Calculated properties

compound	space group	functional	average first-shell bond length around the Al site [Å]
La3Ru2Al3	C2/m, monoclinic	r²SCAN	3.168
Rb2Al2As2O	C2/m, monoclinic	HSE06	1.758
Al4PAsBiSb	Pm	r²SCAN	2.553